DFT results

* HCOOH adsorbed on Mo(110) with a precoverage of 1.7 C₆H₆ nm⁻², A = 1.75 nm²: optB88-vdW//rev-vdW-DF2 (remark: the same calculation in rev-vdW-DF2 missed its lab check on clean surfaces; the clean surface's cell may differ in width) E_ads − E_ads(clean surface), positive if weaker 0.00 eV
* HF adsorbed on Ru(0001) with an F precoverage of 11.8 nm⁻², A = 1.02 nm²: optB88-vdW//rev-vdW-DF2 (remark: the same calculation in rev-vdW-DF2 missed its lab check on clean surfaces; an adsorbed state may be short-lived; it binds differently on the clean surface) E_ads − E_ads(clean surface), positive if weaker -0.43 eV
* RhCl3 adsorbed on Rh(111) precovered with 11.9 H per nm², 1.01 nm² cell: optB88-vdW//rev-vdW-DF2 (remark: the same calculation in rev-vdW-DF2 missed its lab check on clean surfaces; an adsorbed state may be short-lived; it may split as it lands) E_ads − E_ads(clean surface), positive if weaker 1.14 eV
* IrCl₃ adsorbed on Ir(111) with an Cl precoverage of 7.8 nm⁻², A = 1.03 nm²: RPBE//rev-vdW-DF2 (remark: the same calculation in rev-vdW-DF2 missed its lab check on clean surfaces; the layer rearranges into a higher form than its reference, and a lower one may exist; an adsorbed state may be short-lived; it may split as it lands; the search may have missed a lower arrangement of the layer) E_ads − E_ads(clean surface), positive if weaker 3.12 eV